DFT results

r²SCAN run on rutile-phase GeO₂ (space group P42/mnm) with 4.17% of the Ge atoms replaced by W (1.5×10²¹ cm⁻³), periodic neutral doping, host r2SCAN lattice, site symmetry 2/m 2/m 2/m, without spin-orbit coupling (remark: not checked against measurements; another form is close in energy, and other methods may prefer it; dopant states pin the Fermi level, so the carrier count is an estimate) finished: W character at the bottom of the conduction band = 0.7 %, exchange splitting of the conduction band minimum (minority minus majority spin) = 0.020 eV